Computed values

wurtzite AlN [P63mc], interstitial Ag, in the growth that favours it most
functional: r²SCAN with HSE06 band edges
E_f(q = -3, E_F = E_VBM): 27.49 eV

ScGa7N8 [Cm], Ga vacancy, site 4b at 0.34 0.25 0.17, in the growth that favours it most
functional: r²SCAN with HSE06 band edges
remark: further charges may be stable
E_f(q = +3, E_F = E_VBM): 3.46 eV
E_f(q = +2, E_F = E_VBM): 4.80 eV
E_f(q = +1, E_F = E_VBM): 5.96 eV
E_f(q = 0, E_F = E_VBM): 7.11 eV
E_f(q = -1, E_F = E_VBM): 8.73 eV
E_f(q = -2, E_F = E_VBM): 10.68 eV

monoclinic O4Y2Zn [C2/m], oxygen vacancy (VO), site 4i at 0.08 0 0.65, in the growth that favours it most
functional: r²SCAN with HSE06 band edges
remark: further charges may be stable
E_f(q = +2, E_F = E_VBM): -4.33 eV
E_f(q = +1, E_F = E_VBM): -0.74 eV
E_f(q = 0, E_F = E_VBM): 3.42 eV

triclinic HO8P2RbZn2 [P-1], zinc-site vanadium, site 2i at 0.31 0.39 0.89, in the growth that favours it most
functional: r²SCAN with HSE06 band edges
E_f(q = +3, E_F = E_VBM): -3.47 eV
E_f(q = +2, E_F = E_VBM): -3.44 eV
E_f(q = +1, E_F = E_VBM): -1.88 eV
E_f(q = 0, E_F = E_VBM): 2.10 eV
E_f(q = -1, E_F = E_VBM): 8.10 eV

Cu3PSe3S [Cm], F on Se's site, site 4b at 0.14 0.26 0.26, in the growth that favours it most
functional: r²SCAN with HSE06 band edges
E_f(q = -1, E_F = E_VBM): 1.95 eV

MgSnN2 [Pna21], Co on Sn's site, in equilibrium with the phases into which the crystal would decompose
functional: r²SCAN with HSE06 band edges
E_f(q = +3, E_F = E_VBM): 1.59 eV
E_f(q = +2, E_F = E_VBM): 1.20 eV
E_f(q = +1, E_F = E_VBM): 1.35 eV
E_f(q = 0, E_F = E_VBM): 2.38 eV
E_f(q = -1, E_F = E_VBM): 4.16 eV
E_f(q = -2, E_F = E_VBM): 7.19 eV

monoclinic BGa7N8 [Cm], gallium-site silicon (SiGa), site 2a at 0.52 0 0.0, in the growth that favours it most
functional: r²SCAN with HSE06 band edges
E_f(q = +1, E_F = E_VBM): -2.42 eV
E_f(q = 0, E_F = E_VBM): 0.94 eV

monoclinic CLaO [C2/m], hydrogen at an interstitial site (H_i), in the growth that favours it most
functional: r²SCAN with HSE06 band edges
E_f(q = +1, E_F = E_VBM): -1.49 eV
E_f(q = -1, E_F = E_VBM): 4.38 eV